Simulation summary

[RPBE ΔSCF on r²SCAN+rVV10 geometries] bare Mo(110) surface, surface Mo atom (bonded to 10 Mo, and to Cl of the adsorbate; level with the adsorbate-free surface's top heavy atom; one of 8 alike) beside reacted MoOCl4 (split into ClMoO (on Mo) and 3 × Cl (on Mo)), adsorbate coverage of 0.89 per nm² (remark: its lab check passed, but had no case like this; other products may be lower): Mo 3d5/2 BE (vs. EF, one-point calibration to experiment) = 227.71 eV, Mo 3d5/2 CLS relative to the substrate component = -0.18 eV